First-principles data

| compound | system | functional | remark | initial-state oxygen 1s core-electron binding energy minus its mean value in the film without defects [eV] | initial-state O 1s core-level binding energy shift relative to the same atom in the defect-free structure [eV] |
|---|---|---|---|---|---|
| In-Ga-Zn oxide (amorphous, 1:2:1 metal atomic ratio) | O atom (bonded to 1 In, 1 Ga and 1 Zn; 3.30 Å from the defect) at an O vacancy holding one H (charge +1; as H on metal; the missing O was bonded to 1 In and 2 Ga; nearest metals Ga at 1.8 Å, Ga at 2.2 Å, In at 3.3 Å, In at 3.4 Å and Ga at 3.5 Å) | r²SCAN | not checked against measurements; a learned potential made the glass; without the cell's charged background, about 0.2 eV higher per unit of positive charge; with the core hole its sign may differ | -0.20 | 0.32 |
| amorphous In-Ga mixed oxide with a molar In-to-Ga ratio of 1:2 | O atom (bonded to 1 In and 2 Ga; 2.04 Å from the defect) at interstitial H (charge +1; as a hydroxyl; nearest metals Ga at 2.4 Å, In at 2.6 Å, In at 2.7 Å, In at 3.0 Å and Ga at 3.1 Å) | r²SCAN | not checked against measurements; a learned potential made the glass; without the cell's charged background, about 0.2 eV higher per unit of positive charge; with the core hole its sign may differ | 0.83 | 0.26 |
| amorphous Ga-Zn mixed oxide with a molar Ga-to-Zn ratio of 2:1 | O atom (bonded to 3 Ga; 3.01 Å from the defect) at an O vacancy with one H 3.4 Å away (charge +1; as H on metal; the missing O was bonded to 2 Ga and 1 Zn; the metals nearest to the vacant site are Ga at 1.7 Å, Ga at 2.0 Å, Zn at 2.1 Å, Ga at 3.3 Å and Zn at 3.4 Å) | r²SCAN | not checked against measurements; a learned potential made the glass; without the cell's charged background, about 0.2 eV higher per unit of positive charge; with the core hole its sign may differ | 0.46 | 0.04 |
| In-Ga-Zn oxide (amorphous, 5:1:3 metal atomic ratio) | O atom (bonded to 1 In, 1 Ga and 2 Zn; 3.16 Å from the defect) at an O vacancy holding one H (charge -1; as H on metal; the missing O was bonded to 2 In and 2 Zn; nearest metals Zn at 1.7 Å, Zn at 2.0 Å, In at 2.3 Å, In at 2.4 Å and Ga at 3.5 Å) | r²SCAN | not checked against measurements; a learned potential made the glass; it may ionize in a larger cell; metals trap two of the electrons, and in HSE06 such forms are almost never as stable as charge +1; without the cell's charged background, about 0.2 eV higher per unit of positive charge; with the core hole its sign may differ | 0.72 | 0.10 |
| In-Ga-Zn oxide (amorphous, 1:4:1 metal atomic ratio) | O atom (bonded to 1 In and 2 Ga; 2.26 Å from the defect) at an O vacancy with one H 3.1 Å away (charge -1; as H on metal; the missing O was bonded to 3 Ga; the metals nearest to the vacant site are Ga at 1.6 Å, Ga at 2.3 Å, Ga at 2.6 Å, Ga at 3.0 Å and Zn at 3.2 Å) | r²SCAN | not checked against measurements; a learned potential made the glass; it may ionize in a larger cell; metals trap two of the electrons, and in HSE06 such forms are almost never as stable as charge +1; includes a lasting rearrangement of the glass; without the cell's charged background, about 0.2 eV higher per unit of positive charge; with the core hole its sign may differ | 0.13 | 0.32 |
| amorphous Ga-Zn mixed oxide with a molar Ga-to-Zn ratio of 1:1 | O atom (bonded to 2 Ga and 2 Zn; 3.87 Å from the defect) at an O vacancy holding two H (charge +2; as one H on metal and a hydroxyl; the missing O was bonded to 2 Ga and 1 Zn; nearest metals Ga at 1.7 Å, Ga at 1.9 Å, Zn at 2.3 Å, Zn at 2.7 Å and Ga at 3.4 Å) | r²SCAN | not checked against measurements; a learned potential made the glass; without the cell's charged background, about 0.2 eV higher per unit of positive charge; with the core hole its sign may differ | 0.40 | -0.06 |
| In-Ga-Zn oxide (amorphous, 2:3:1 metal atomic ratio) | O atom (bonded to 2 In, 1 Ga and 1 Zn; to 2 In and 2 Ga without the defect; 1.54 Å from the defect) at an O vacancy (charge +2; the missing O was bonded to 2 In and 2 Zn; nearest metals In at 1.8 Å, Zn at 2.0 Å, Zn at 2.3 Å, In at 3.0 Å and Ga at 3.3 Å) | r²SCAN | not checked against measurements; a learned potential made the glass; without the cell's charged background, about 0.2 eV higher per unit of positive charge; with the core hole its sign may differ | 0.12 | 0.16 |
| In-Ga-Zn oxide (amorphous, 1:1:2 metal atomic ratio) | O atom (bonded to 1 Ga and 3 Zn; 3.00 Å from the defect) at an O vacancy holding one H (charge -1; as H on metal; the missing O was bonded to 1 In, 1 Ga and 2 Zn; nearest metals In at 2.0 Å, Zn at 2.0 Å, Zn at 2.1 Å, Ga at 2.2 Å and Zn at 3.4 Å) | r²SCAN | not checked against measurements; a learned potential made the glass; metals trap two of the electrons, and in HSE06 such forms are almost never as stable as charge +1; without the cell's charged background, about 0.2 eV higher per unit of positive charge; with the core hole its sign may differ | 0.50 | 0.11 |
| In-Ga-Zn oxide (amorphous, 4:1:1 metal atomic ratio) | O atom (bonded to 2 In, 1 Ga and 1 Zn; 3.47 Å from the defect) at an O vacancy (charge 0; the missing O was bonded to 2 In, 1 Ga and 1 Zn; nearest metals Zn at 1.7 Å, Ga at 1.7 Å, In at 2.4 Å, In at 2.4 Å and Ga at 3.3 Å) | r²SCAN | not checked against measurements; a learned potential made the glass; with the core hole its sign may differ | 0.55 | -0.09 |
| amorphous In-Zn mixed oxide with a molar In-to-Zn ratio of 2:1 | O atom (neighbours Zn at 2.10 Å (which has 4 O), In at 2.11 Å (4 O), In at 2.11 Å (6 O), In at 2.32 Å (6 O); 2.59 Å from the defect) at interstitial H (charge -1; as H on metal; nearest metals Zn at 1.9 Å, In at 2.0 Å, Zn at 2.1 Å, Zn at 2.8 Å and In at 3.3 Å) | r²SCAN | not checked against measurements; a learned potential made the glass; usually not the lowest form at this charge; without the cell's charged background, about 0.2 eV higher per unit of positive charge; with the core hole its sign may differ | -0.28 | -0.43 |
| amorphous In-Ga-Zn oxide (In:Ga:Zn = 1:3:2) | O atom (neighbours Ga at 1.86 Å (which has 4 O), Ga at 1.90 Å (4 O), Zn at 2.08 Å (5 O); 2.82 Å from the defect) at an O vacancy holding one H (charge +1; as H on metal; the missing O was bonded to 2 Ga and 1 Zn; nearest metals Ga at 1.8 Å, Zn at 2.0 Å, Ga at 2.8 Å, Zn at 3.3 Å and Ga at 3.5 Å) | r²SCAN | not checked against measurements; a learned potential made the glass; includes a lasting rearrangement of the glass; without the cell's charged background, about 0.2 eV higher per unit of positive charge; with the core hole its sign may differ | 0.10 | -0.53 |
| amorphous Ga<sub>2</sub>O<sub>3</sub> | O atom (bonded to 3 Ga; 2.60 Å from the defect) at an O vacancy (charge +2; the missing O was bonded to 3 Ga; nearest metals Ga at 1.7 Å, Ga at 2.0 Å, Ga at 2.8 Å, Ga at 3.3 Å and Ga at 3.3 Å) | r²SCAN | not checked against measurements; a learned potential made the glass; includes a lasting rearrangement of the glass; without the cell's charged background, about 0.2 eV higher per unit of positive charge; with the core hole its sign may differ | 0.43 | 0.24 |
| amorphous In-Ga mixed oxide with a molar In-to-Ga ratio of 3:1 | O atom (bonded to 3 In; 3.54 Å from the defect) at interstitial H (charge -1; as H on metal; nearest metals In at 2.0 Å, In at 2.1 Å, In at 2.1 Å, In at 2.4 Å and In at 4.0 Å) | r²SCAN | not checked against measurements; a learned potential made the glass; usually not the lowest form at this charge; without the cell's charged background, about 0.2 eV higher per unit of positive charge; with the core hole its sign may differ | -0.51 | -0.14 |
| amorphous In-Ga mixed oxide with a molar In-to-Ga ratio of 1:5 | O atom (bonded to 1 In and 2 Ga; 3.53 Å from the defect) at an O vacancy (charge +2; the missing O was bonded to 1 In and 2 Ga; nearest metals Ga at 1.9 Å, In at 2.2 Å, Ga at 2.3 Å, Ga at 3.2 Å and Ga at 3.3 Å) | r²SCAN | not checked against measurements; a learned potential made the glass; without the cell's charged background, about 0.2 eV higher per unit of positive charge; with the core hole its sign may differ | 0.09 | -0.12 |
| amorphous InGaZnO4 of low density (5.53 g/cm³) | O atom (bonded to 2 In, 1 Ga and 1 Zn; 3.47 Å from the defect) at an O vacancy with one H 2.7 Å away (charge -1; as H on metal; the missing O was bonded to 2 In and 1 Zn; the metals nearest to the vacant site are Zn at 1.7 Å, In at 1.7 Å, In at 2.3 Å, Zn at 3.2 Å and In at 3.3 Å) | r²SCAN | not checked against measurements; a learned potential made the glass; metals trap two of the electrons, and in HSE06 such forms are almost never as stable as charge +1; without the cell's charged background, about 0.2 eV higher per unit of positive charge; with the core hole its sign may differ | 0.30 | -0.34 |
| In-Ga-Zn oxide (amorphous, 3:2:1 metal atomic ratio) | O atom (bonded to 3 In and 1 Ga; 3.66 Å from the defect) at an O vacancy (charge +2; the missing O was bonded to 2 In, 1 Ga and 1 Zn; nearest metals In at 2.5 Å, Zn at 2.5 Å, In at 2.6 Å, Ga at 3.1 Å and Ga at 3.1 Å) | r²SCAN | not checked against measurements; a learned potential made the glass; without the cell's charged background, about 0.2 eV higher per unit of positive charge; with the core hole its sign may differ | -0.05 | 0.03 |
| amorphous Ga-Zn mixed oxide with a molar Ga-to-Zn ratio of 5:1 | O atom (bonded to 3 Ga; 3.07 Å from the defect) at an O vacancy with one H 3.9 Å away (charge +1; as H on metal; the missing O was bonded to 3 Ga; the metals nearest to the vacant site are Ga at 1.8 Å, Ga at 2.1 Å, Ga at 2.4 Å, Ga at 2.9 Å and Ga at 3.2 Å) | r²SCAN | not checked against measurements; a learned potential made the glass; without the cell's charged background, about 0.2 eV higher per unit of positive charge; with the core hole its sign may differ | 0.08 | 0.01 |
| In-Ga-Zn oxide (amorphous, 3:1:1 metal atomic ratio) | O atom (bonded to 3 In; 3.13 Å from the defect) at an O vacancy (charge +2; the missing O was bonded to 3 In; nearest metals In at 2.2 Å, In at 2.5 Å, In at 3.1 Å, Ga at 3.5 Å and In at 3.5 Å) | r²SCAN | not checked against measurements; a learned potential made the glass; without the cell's charged background, about 0.2 eV higher per unit of positive charge; with the core hole its sign may differ | 0.16 | 0.09 |
| amorphous In-Zn mixed oxide with a molar In-to-Zn ratio of 1:1 | O atom (bonded to 2 In and 2 Zn; to 2 In and 3 Zn without the defect; 3.85 Å from the defect) at interstitial H (charge -1; as H on metal; nearest metals In at 1.8 Å, Zn at 2.6 Å, In at 3.1 Å, Zn at 3.1 Å and Zn at 3.1 Å) | r²SCAN | not checked against measurements; a learned potential made the glass; usually not the lowest form at this charge; without the cell's charged background, about 0.2 eV higher per unit of positive charge; with the core hole its sign may differ | 0.05 | 0.01 |
| amorphous Ga-Zn oxide (Ga:Zn = 1:5) | O atom (bonded to 2 Ga and 1 Zn; 2.70 Å from the defect) at an O vacancy holding one H (charge +1; as H on metal; the missing O was bonded to 2 Ga and 1 Zn; nearest metals Ga at 1.9 Å, Ga at 2.0 Å, Zn at 2.6 Å, Zn at 3.0 Å and Zn at 3.4 Å) | r²SCAN | not checked against measurements; a learned potential made the glass; without the cell's charged background, about 0.2 eV higher per unit of positive charge; with the core hole its sign may differ | -0.02 | 0.16 |
| In-Ga-Zn oxide (amorphous, 1:3:6 metal atomic ratio) | O atom (bonded to 2 Ga and 1 Zn; 2.91 Å from the defect) at interstitial H (charge +1; as a hydroxyl; nearest metals Zn at 2.3 Å, Zn at 2.4 Å, Ga at 2.5 Å, Zn at 2.6 Å and Ga at 2.7 Å) | r²SCAN | not checked against measurements; a learned potential made the glass; without the cell's charged background, about 0.2 eV higher per unit of positive charge; with the core hole its sign may differ | 0.05 | 0.23 |
| amorphous In-Zn mixed oxide with a molar In-to-Zn ratio of 5:1 | O atom (bonded to 3 In and 1 Zn; 3.06 Å from the defect) at interstitial H (charge -1; as H on metal; nearest metals In at 1.8 Å, In at 1.9 Å, In at 3.0 Å, In at 3.5 Å and Zn at 3.6 Å) | r²SCAN | not checked against measurements; a learned potential made the glass; usually not the lowest form at this charge; without the cell's charged background, about 0.2 eV higher per unit of positive charge; with the core hole its sign may differ | -0.08 | -0.12 |
| In-Ga-Zn oxide (amorphous, 2:1:1 metal atomic ratio) | O atom (bonded to 3 In and 1 Ga; 2.77 Å from the defect) at an O vacancy (charge 0; the missing O was bonded to 3 In and 1 Zn; nearest metals In at 1.8 Å, Zn at 2.1 Å, In at 2.3 Å, In at 2.3 Å and Ga at 3.3 Å) | r²SCAN | not checked against measurements; a learned potential made the glass; with the core hole its sign may differ | -0.15 | 0.47 |
| In-Ga-Zn oxide (amorphous, 1:1:4 metal atomic ratio) | O atom (bonded to 1 Ga and 3 Zn; 3.36 Å from the defect) at interstitial H (charge +1; as a hydroxyl; nearest metals Zn at 2.4 Å, Zn at 2.5 Å, Zn at 2.5 Å, Zn at 2.7 Å and In at 3.2 Å) | r²SCAN | not checked against measurements; a learned potential made the glass; without the cell's charged background, about 0.2 eV higher per unit of positive charge; with the core hole its sign may differ | 0.22 | 0.53 |